Simulation summary

1. theta-Al2O3, gallium–hydrogen defect pair (Ga_Al–H_i), charge 0, spin 1/2, on the Al site with 4 O at a mean 1.77 Å, about C1 symmetry, nucleus: Al with 6 O at 1.82 to 2.02 Å, 4.32 Å from the atom with the most spin: hybrid DFT (HSE06) (remark: this charge is never the stable one; the isotropic part lacks core polarization) ²⁷Al Fermi contact coupling A_iso 18.0 MHz, ²⁷Al anisotropic hyperfine constant b (A∥ = a + 2b) 1.44 MHz
2. AlN, titanium–zirconium defect pair (Ti_Al–Zr_Al), charge 0, spin 1, about Cs symmetry, nucleus: Al with 4 N at 1.88 to 1.92 Å, 3.0 Å from the atom with the most spin: r²SCAN on HSE06 geometries (remark: the ground state is unsure; the isotropic part lacks core polarization) ²⁷Al Fermi contact coupling A_iso 9.08 MHz, ²⁷Al anisotropic hyperfine constant b (A∥ = a + 2b) 0.51 MHz